Ge7 Si1 (P4̄m2), -1.5% [001] uniaxial strain
functional: Tersoff (force field)
strain energy per atom: 1.800 meV atom⁻¹
uniaxial stress (+ tensile, − compressive): -1.713 GPa